## tetragonal CaCrSi4O10 (space group P4/ncc), (001) surface plane, terminated by a half-occupied layer of Ca over CrO4
r2SCAN+U results
energy of the lowest unoccupied surface state below the CBM: 0.20 eV
isotropic surface stress f (tensile positive): -1.6 N/m

## Sr2CuTeO6 (space group I4/m), (001) surface, ending in half a plane of Sr over O
r2SCAN results
energy of the lowest unoccupied surface state below the CBM: 0.17 eV
isotropic surface stress f (tensile positive): -0.7 N/m